{"compound": "N vacancy close to the interface between SiO₂ and the underlying Si₃N₄", "system": "3.1 Å into the amorphous Si3N4 from interface 1, at a site bonded to 3 Si", "method": "HSE", "remark": "one site in one model; not converged with the cell's size; this method missed its lab check", "transition level above valence band of amorphous Si3N4 (-1/-3) [eV]": 3.38, "transition level below conduction band of amorphous Si3N4 (-1/-3) [eV]": 1.06, "transition level above valence band of amorphous SiO2 (-1/-3) [eV]": 5.80, "transition level below conduction band of amorphous SiO2 (-1/-3) [eV]": 1.68}